Calculated properties

r2SCAN+rVV10 gives the reaction F* + HfCp(NMe2)3 → NMe2* + Hf(C5H5)F(NMe2)2 (HfCp(NMe2)3 = (cyclopentadienyl)tris(dimethylamido)hafnium) on TiN(111), with a full layer of F in the places of the next N (0.93 nm² cell) a length of the new N-Ti bond in the product of 2.20 Å.
r2SCAN+rVV10 gives the reaction Mo(NtBu)2(NMe2)* + H2 → MoH(NtBu)2* + HNMe2 on amorphous MoO3 with 4.1 OH per nm² (a model of molybdenum's native oxide), carrying the product of O-H* + Mo(NtBu)2(NMe2)2 → O-Mo(NtBu)2(NMe2)* + HNMe2 (1.46 nm² supercell) (remark: not checked against measurements; one patch of a glass that a learned potential made) a reaction energy (from the separated reactants to the separated products) of 0.87 eV.